First-principles data

[DFT (r2SCAN)] Ag2Cs2F9 [I-42m]: formation energy = -1.73 eV/atom
[DFT (r2SCAN)] MgMn [Pm-3m]: formation energy = 0.09 eV/atom
[DFT (PBE)] Nb6Mn6Ge [R-3m]: formation energy = -0.15 eV/atom
[DFT (r2SCAN)] NaPt7Zn4 [I4/mmm]: formation energy = -0.45 eV/atom
[DFT (PBE)] KP2S6Sm [P21]: formation energy = -0.98 eV/atom
[HSEsol] K3NaS2 [Ibam]: formation energy = -1.11 eV/atom
[DFT (r2SCAN)] BaO6OsRu [P312]: formation energy = -1.68 eV/atom
[DFT (r2SCAN)] Ni3Zr [P63/mmc]: formation energy = -0.44 eV/atom
[hybrid DFT (HSE06)] K4BaF6 [C2/m]: formation energy = -3.07 eV/atom
[DFT (r2SCAN)] K2BaHf2S6 [C2/m]: formation energy = -1.86 eV/atom
[DFT (r2SCAN)] BiPd3 [P63/mmc]: formation energy = -0.22 eV/atom
[DFT (r2SCAN)] K4O4Pb [P-421c]: formation energy = -1.38 eV/atom
[r²SCAN+rVV10] zinc bromide [P3121]: formation energy = -0.98 eV/atom [experiment: ZnBr2 (I41/acd): formation enthalpy = -328 kJ/mol (298 K)]
[DFT (PBE)] OsPtTi6 [Pm-3]: formation energy = -0.48 eV/atom
[r²SCAN+rVV10] FGaO4S [C2/m]: formation energy = -1.86 eV/atom
[DFT (r2SCAN)] AlRe [P4/nmm]: formation energy = -0.36 eV/atom
[DFT (PBE)] MnWO4 [P63mc]: formation energy = -1.97 eV/atom [experiment: MnWO4 (monoclinic, P2/c): formation enthalpy = -1305 kJ/mol (298 K)]
[r²SCAN+rVV10] LiBeAs [P63/mmc]: formation energy = -0.54 eV/atom
[DFT (r2SCAN)] Co4Fe3Ir [Im-3m]: formation energy = -0.14 eV/atom
[r²SCAN+rVV10] Bi2PdRb2 [Cmcm]: formation energy = -0.46 eV/atom
[DFT (r2SCAN)] Sc3Ni2ZnAl3 [P-6]: formation energy = -0.63 eV/atom
[r²SCAN+U] Cs2NaNiF6 [C2/m]: formation energy = -2.65 eV/atom
[HSEsol] barium titanium selenide [P63mc]: formation energy = -1.72 eV/atom
[DFT (r2SCAN)] V4Os2BeGe [Pm]: formation energy = -0.34 eV/atom